Calculated properties

A Zn atom (bonded to 4 O; 3.19 Å from the defect) at interstitial H (charge -1; as a hydroxyl; nearest metals Zn at 2.3 Å, Ga at 2.4 Å, Zn at 2.7 Å, In at 2.8 Å and Ga at 2.8 Å) in amorphous mixed oxide of indium, gallium and zinc in the atomic proportions 3:1:2 was studied in HSE06 on r2SCAN geometries (remark: such values missed their lab check; a learned potential made the glass; it may ionize in a larger cell; metals trap two of the electrons, and in HSE06 such forms are almost never as stable as charge +1; includes a lasting rearrangement of the glass; the sign means little, as η is near 1), where its quadrupole coupling C_Q of ⁶⁷Zn equals -21.3 MHz. The reaction Mg-O + H2O → Mg-OH + H-O of one molecule with one Mg-O bond in amorphous-phase MgSiO3 (attack at Mg in 6-fold O coordination, breaking a typical 2.35 Å bond to O, which has 1 Si and 3 Mg nearest neighbors and bond angles of 79°, 113° and 126° with that bond) was studied in r2SCAN on r2SCAN+rVV10 geometries (remark: the same calculation in r2SCAN+rVV10 missed its lab check on reaction energies; a learned potential made the glass; other bonds change too; the search is unsure in glasses with a metal; the molecule falls apart with no barrier), where its reaction energy (from the free gas and the empty glass, negative if favourable) equals 0.47 eV. gaseous BH(OH) (name: hydrido(hydroxo)boron) was studied in ωB97X-D3(BJ), where its B-H distance (center to ligand) equals 1.202 Å, its B-O distance equals 1.339 Å and its H-B-O angle equals 121 degrees. Within rev-vdW-DF2, CH3CCC on Co/Si-terminated CoSi2(110) (remark: this method missed its lab check) is found to have a formation energy (against CH4(g) and H2(g)) of 4.87 eV. Within a mean-field microkinetic model on r2SCAN+rVV10//rev-vdW-DF2 (worse than guessing on published processes), thermal ALD of Rh on Rh(111) from Rh(acetylacetonate)(CO)2, followed by H2 (doses: 10 Pa for 2 s then 100 Pa for 10 s, with 5 s purges, acac: acetylacetonate) (remark: this model missed its lab check; the model has no sink for the precursor's carbon, so any that stays limits growth; no sign that the precursor is stable; the slab's lower magnetic state isn't used) is found to have a highest temperature of the ALD window (scanned from 50 to 400 °C) of 325 °C. Within r2SCAN+rVV10, one Ar atom in amorphous-phase HfO2 (at rest in the lowest-energy site of one cell, centered 2.24 Å from the nearest atom of the pristine glass, shortest contact Ar–O 2.58 Å) (remark: a learned potential made the glass) is found to have a harmonic wavenumber of the guest with the glass held still (highest mode) of 260 cm-1, a harmonic wavenumber of the guest with the glass held still (2nd highest mode) of 180 cm-1 and a harmonic wavenumber of the guest with the glass held still (3rd highest mode) of 120 cm-1. Within HSE06 on r2SCAN geometries, an O atom (bonded to 2 Ga and 1 Zn; 3.36 Å from the defect) at interstitial H (charge +1; as a hydroxyl; nearest metals Zn at 2.2 Å, Zn at 2.4 Å, Ga at 2.4 Å, Zn at 2.5 Å and Zn at 2.5 Å) in amorphous mixed oxide of indium, gallium and zinc in the atomic proportions 1:3:2 (remark: such values missed their lab check; a learned potential made the glass) is found to have a quadrupole coupling C_Q of ¹⁷O of 4.64 MHz. the gas-phase dissociation MgCp(SH)⁻ → MgCp + SH⁻ was studied in ωB97M-V//ωB97X-D3(BJ) (remark: not checked against measurements), where its dissociation energy at 0 K equals 1.64 eV.